1. MnAgNa2Cl6 (P1): r2SCAN+U net moment 0.4 μB/atom
2. AuV6 (R-3): DFT (r2SCAN) mean Bader charge (V) 0.23 e, mean Bader charge (Au) -1.38 e